Calculated properties

| crystal | case | theory | remark | nuclear quadrupole interaction constant C_Q(¹¹⁵In) [MHz] |
|---|---|---|---|---|
| InGaZnO₄ (amorphous, quench rate = 3 K/ps) | In atom (bonded to 6 O; 2.89 Å from the defect) at interstitial H (charge -1; as a hydroxyl; nearest metals In at 2.5 Å, Zn at 2.6 Å, In at 2.6 Å, Ga at 2.8 Å and Zn at 2.8 Å) | LAK on r2SCAN geometries | such values missed their lab check, which had only other elements; a learned potential made the glass; it may ionize in a larger cell; metals trap two of the electrons, and in HSE06 such forms are almost never as stable as charge +1 | -156 |